Calculated properties

compound, space group, functional, result
LiSbS, P2₁/m, DFT (r2SCAN), nearest neighbours (Sb–S) 2.44 Å; nearest neighbours (Li–S) 2.46 Å
Ca₂Ag₄Zn₃Al, P4̄m2, DFT (r2SCAN), nearest neighbours (Ag–Zn) 2.55 Å; nearest neighbours (Ag–Al) 2.64 Å; nearest neighbours (Ca–Ag) 3.23 Å
GdPdHg, P-62m, DFT (r2SCAN), nearest neighbours (Pd–Hg) 2.81 Å; nearest neighbours (Gd–Pd) 3.04 Å
Ba₄PdTeI₂, P2/m, r2SCAN+rVV10, nearest neighbours (Ba–Pd) 3.19 Å; nearest neighbours (Ba–Te) 3.41 Å; nearest neighbours (Ba–I) 3.55 Å
YAgP₂, P4/nmm, DFT (r2SCAN), nearest neighbours (Ag–P) 2.69 Å; nearest neighbours (P–P) 2.70 Å; nearest neighbours (Y–P) 2.88 Å
BiScMoO₆, P3̄1c, DFT (r2SCAN), nearest neighbours (Mo–O) 1.92 Å; nearest neighbours (Sc–O) 2.09 Å; nearest neighbours (Bi–O) 2.37 Å
La₄Ni₃In₁₆, P4/mmm, DFT (r2SCAN), nearest neighbours (Ni–In) 2.59 Å; nearest neighbours (In–In) 2.87 Å; nearest neighbours (La–In) 3.31 Å
Cu₂MgO₄, Cmcm, DFT (r2SCAN), nearest neighbours (Cu–O) 1.91 Å; nearest neighbours (Mg–O) 2.00 Å
ZrFeZn11, C2/m, DFT (r2SCAN), nearest neighbours (Fe–Zn) 2.49 Å; nearest neighbours (Zn–Zn) 2.51 Å; nearest neighbours (Zr–Zn) 3.01 Å
Rb7BiO2, Cmmm, r2SCAN+rVV10, nearest neighbours (Rb–O) 2.78 Å; nearest neighbours (Rb–Bi) 3.86 Å
NaRaBS3, C2/m, DFT (r2SCAN), nearest neighbours (B–S) 1.82 Å; nearest neighbours (Na–S) 2.80 Å; nearest neighbours (Ra–S) 3.34 Å
Rh₃PtSn₄, Pm, DFT (r2SCAN), nearest neighbours (Rh–Sn) 2.62 Å; nearest neighbours (Pt–Sn) 2.70 Å
Mg₂MnIn₃S₈, C2/m, DFT (r2SCAN), nearest neighbours (Mn–S) 2.42 Å; nearest neighbours (Mg–S) 2.44 Å; nearest neighbours (In–S) 2.58 Å
Pd₄In, C2/m, DFT (r2SCAN), nearest neighbours (Pd–In) 2.72 Å
Zr₆RuAs₂, P6̄2m, DFT (r2SCAN), nearest neighbours (Zr–Ru) 2.64 Å; nearest neighbours (Zr–As) 2.88 Å
YZrGa₆, P4/mmm, DFT (r2SCAN), nearest neighbours (Ga–Ga) 2.91 Å; nearest neighbours (Zr–Ga) 2.91 Å; nearest neighbours (Y–Ga) 2.94 Å